Simulation summary

Q: What does DFT-r2SCAN give for O-deficient site (V_O) with added S close to the a-Al2O3/a-InGaZnO4 interface (within non-crystalline InGaZnO4, 0.7 Å from interface no. 2) (remark: one site in one model; the glass itself may hold the carrier; includes a wider rearrangement of the stack; an unsure charge correction; the same calculation in HSE06 missed its lab check)?
A: The transition level above valence band of amorphous InGaZnO4 (+4/0) is 1.00 eV.

Task: estimate the HISS result for H interstitial near the amorphous SiO2/amorphous InGaZnO4 interface (amorphous InGaZnO4 layer, 1.9 Å away from interface 2, bonded to 1 oxygen atom(s) when the charge is +1 and 1 when it is -1) (remark: one site in one model; one charge is only metastable; the H stays a proton, with its electrons on the stack's own atoms; the same calculation in HSE06 missed its lab check).
Answer: transition level above valence band of amorphous InGaZnO4 (+1/0) 5.08 eV